Calculated properties

r2SCAN+U run on CsNiO₂ [C2/m] finished: magnitude of e²qQ/h at the Ni site = 45.8 MHz, Ni NQR frequency ν_NQR (highest line) = 24.0 MHz
r2SCAN+rVV10 run on KBa₄As₃O [I4/mcm] finished: principal EFG component V_zz at the K site = 2.45 ×10²¹ V/m², potassium electric field gradient (EFG) asymmetry parameter = 0.00, magnitude of e²qQ/h at the K site = 3.58 MHz, K NQR frequency ν_NQR (highest line) = 1.79 MHz, principal EFG component V_zz at the Ba site = 7.61 ×10²¹ V/m², barium electric field gradient (EFG) asymmetry parameter = 1
DFT (r2SCAN) run on Pd₂P [Fm3̄m] finished: 4d-projected local density of states at the Fermi level per eV per palladium atom = 0.48, 3p-projected local density of states at the Fermi level per eV per phosphorus atom = 0.65
DFT (r2SCAN) run on Ti4FeZn [P4/mmm] finished: shear modulus = 67.2 GPa, modulus of elasticity in tension = 173 GPa, Poisson's ratio σ = 0.29, D_calc = 5.75 g/cm³, hydrostatic bulk modulus = 137 GPa, universal anisotropy factor A_U = 0.68
DFT (r2SCAN) run on ZnSnTeO₆ [P3̄1c] finished: average net Bader charge per Zn atom = 1.46 e, average net Bader charge per Sn atom = 2.57 e, average net Bader charge per Te atom = 3.40 e, average net Bader charge per O atom = -1.24 e
hybrid DFT (HSE06) run on Ba₃SrSn₂O₆ [P3̄m1] finished: calculated minimum vertical gap between the valence and conduction bands = 3.07 eV, calculated band gap in the presence of spin-orbit coupling = 2.70 eV, calculated lowest direct energy gap with spin–orbit effects = 3.05 eV
r2SCAN+rVV10 run on K₂PbCdI₆ [R3] finished: per-atom electron population of the occupied K(3p) states = 6.0, centre of gravity of the occupied K 3p states with respect to the top of the valence band = -12.88 eV, per-atom electron population of the occupied Pb(6s) states = 2.0, centre of gravity of the occupied Pb 6s states with respect to the top of the valence band = -6.86 eV, per-atom electron population of the occupied Pb(6p) states = 1.6, per-atom electron population of the occupied Cd(4d) states = 10
hybrid DFT (HSE06) run on Ca₂AlF₈ [C2/m] finished: largest sphere-integrated F moment magnitude = 0.46 μB